Simulation summary

At the HSE06 on r2SCAN geometries level, an O atom (bonded to 1 In, 1 Ga and 2 Zn; 3.01 Å from the defect) at an O vacancy (charge 0; the missing O was bonded to 1 In and 2 Ga; nearest metals Ga at 1.6 Å, Ga at 1.8 Å, In at 2.3 Å, Zn at 2.9 Å and Zn at 3.0 Å) in amorphous form of InGaZnO4 (remark: such values missed their lab check; a learned potential made the glass) shows a C_Q(¹⁷O) of -1.41 MHz.